Simulation summary

ordered In0.5Ga0.5ScO3 in Cm was studied in MACE-MPA-0 (machine-learned potential), where its maximum zone-centre vibrational frequency of the computational cell equals 670.6 cm-1.

Within WC, AgCu3I4 in P-43m is found to have a maximum zone-centre vibrational frequency of the computational cell of 164.9 cm-1 and an alloy formation enthalpy from the F-43m parent compounds CuI and AgI of 7.820 meV per atom.

Within CHGNet 0.3.0 (machine-learned potential), InAs is found to have a maximum zone-centre vibrational frequency of the computational cell of 162.3 cm-1.

Ti3GeO8 in P3m1 was studied in GGA-PBEsol, where its maximum zone-centre vibrational frequency of the computational cell equals 1016 cm-1.

Within r²SCAN, chalcopyrite SnCdP2 in I-42d is found to have a maximum zone-centre vibrational frequency of the computational cell of 345.1 cm-1.

ordered Mg0.25Zn0.75O in Pm-3m was studied in RPBE, where its maximum zone-centre vibrational frequency of the computational cell equals 466.6 cm-1 and its alloy formation enthalpy from the Fm-3m parent compounds MgO and ZnO equals -9.605 meV per atom.

Li4GeS3O in Cmc21 was studied in SevenNet-0+D3(BJ) (machine-learned potential), where its maximum zone-centre vibrational frequency of the computational cell equals 617.9 cm-1.

antifluorite Li2S in Fm-3m was studied in GGA-PBEsol, where its maximum zone-centre vibrational frequency of the computational cell equals 507.0 cm-1.

ordered Sn0.75Si0.25 in P-4m2 was studied in GFN1-xTB (tight binding), where its maximum zone-centre vibrational frequency of the computational cell equals 340.7 cm-1.

Within GGA-PBEsol, HfZrTi2O8 in C222 is found to have a maximum zone-centre vibrational frequency of the computational cell of 843.4 cm-1.

Within GGA-PBE, Li8SO3 in Pm-3m is found to have a maximum zone-centre vibrational frequency of the computational cell of 723.3 cm-1.

Within MACE-MPA-0 (machine-learned potential), ordered InAl0.5Ga0.5O3 in Cm is found to have a maximum zone-centre vibrational frequency of the computational cell of 687.0 cm-1 and an alloy formation enthalpy from the Cm parent compounds InGaO3 and InAlO3 of -6.314 meV per atom.

Within PET-OMat-S (machine-learned potential), Ga2InY3N6 in Cm is found to have a maximum zone-centre vibrational frequency of the computational cell of 586.2 cm-1.

Within GGA-PBEsol, SrC2N2S2 in C2/c is found to have a maximum zone-centre vibrational frequency of the computational cell of 2075 cm-1.

Zr3Te2S in R32 was studied in DFT-LDA, where its maximum zone-centre vibrational frequency of the computational cell equals 262.7 cm-1.

Within GFN1-xTB (tight binding), ordered Al0.75Ga0.25P in P-43m is found to have a maximum zone-centre vibrational frequency of the computational cell of 368.5 cm-1 and an alloy formation enthalpy from the F-43m parent compounds AlP and GaP of -35.34 meV per atom.